First-principles data

We ran DFT (r2SCAN) on cubic titanium nitride (TiN) [Fm-3m, no. 225] (in compression along [110], other stresses relaxed) and found that its separation of the titanium–nitrogen neighbours most extended by the load at 0% applied compressive strain is 2.116 Å, its separation of the titanium–nitrogen neighbours most extended by the load at 0.8% applied compressive strain is 2.118 Å, its separation of the titanium–nitrogen neighbours most extended by the load at 2% applied compressive strain is 2.121 Å, its separation of the titanium–nitrogen neighbours most extended by the load at 4% applied compressive strain is 2.126 Å, its separation of the titanium–nitrogen neighbours most extended by the load at 6% applied compressive strain is 2.131 Å and its separation of the titanium–nitrogen neighbours most extended by the load at 8% applied compressive strain is 2.135 Å.